Simulation summary

Calculations on tetragonal CoPt$_8$ (I4/mmm, tetragonal) (j: 0.5, double counting: fixed, bands: r2scan, kelvin: 600) with r²SCAN+DMFT at 600 K with J = 0.5 eV and a fixed double counting (remark: with mostly assumed scattering) yield an electronic contribution to the thermal conductivity of the paramagnetic phase at 600 K (DMFT) of 94.3 W m-1 K-1.